r²SCAN run on HfZr4Nb2N7 (No. 8), neutral zirconium vacancy (site 4 of 4), supercell of 42 atoms finished: avg. 1NN radial relaxation around the defect (+ outward, − inward) = 0.070 angstrom, maximum displacement of a host atom from its unrelaxed position = 0.087 angstrom
GGA-PBEsol run on (10-10) SrMgAl4 surface (No. 191), 8.0 Å thin film finished: surface energy per unit area = 1.07 J m⁻²
r²SCAN run on (010) Sc3Ag2Ga4 surface (No. 12), 8.8 Å thin film finished: calculated band gap Eg = 0.00 eV
r²SCAN run on BaB2SnO6 (No. 148), vanadium dopant on a tin site, 1 out of 4 finished: substitutional energy = -1.83 eV
HSE run on CaY2HfAs4 (P2/m), neutral As vacancy (next to 2 Ca, 1 Hf and 3 Y), 32-atom cell finished: average DOS within approximately ±0.4 eV of the Fermi level = 0.192 states/eV per atom
GGA-PBEsol run on (100) Mn2Pt5Zn surface (No. 55), 8.1 Å thin film finished: average DOS within approximately ±0.2 eV of the Fermi level = 0.768 states/eV per atom, spin polarisation in the vicinity of the Fermi level = 21.32 %, maximum atom-resolved spin moment = 4.029 μB
r²SCAN run on AsP, lead dopant on an arsenic site in a sheet, 1 out of 16 (remark: doubtful: a missing or small moment may come from starting with too little spin, or none) finished: WF = 5.64 eV
EAM (force field) run on Fe3Pt2Pd (No. 123) finished: volume = 13.0 Å³ per atom
HSE run on Hf2Ti2VN5 (No. 166), neutral titanium vacancy, supercell of 40 atoms finished: average DOS within approximately ±0.4 eV of the Fermi level = 0.282 states/eV per atom
r²SCAN+SOC run on (110) AuCu surface (No. 221), 4.3 Å thin film finished: surface energy per unit area = 1.19 J m⁻²
GFN1-xTB (tight binding) run on SnGeSi10 (No. 156), neutral germanium on the silicon site (site 5 of 10), supercell of 48 atoms finished: calculated energy gap between occupied and unoccupied states = 0.000 eV
GGA-PBEsol run on CaTlBr3, In substituting for Ca in a sheet, 1 in 6 finished: net μ_spin per cell = 1 μB, maximum atom-resolved spin moment = 0.339 μB
HSE12s run on Ca4Al2N, film with its surfaces parallel to the (110) planes, approximately 8 Å thick, indexed in the ordered unit cell, with Ba on the outermost Ca sites finished: average DOS within approximately ±0.2 eV of the Fermi level = 0.361 states/eV per atom
r²SCAN run on Nb4NiInC2 (No. 187), neutral oxygen in an interstitial position, supercell of 32 atoms finished: average DOS within approximately ±0.4 eV of the Fermi level = 0.484 states/eV per atom
r²SCAN run on Ni2SiO4 (Fd-3m), W substituting for Ni, 12.5% W (remark: doubtful: differences from other cells or methods may come from unequal k-meshes, smearings or other settings) finished: maximum atom-resolved spin moment = 1.668 μB
r²SCAN+D3(BJ) run on (11-20) BaCdOS surface (No. 186), 10.4 Å thin film finished: ionization energy = 4.76 eV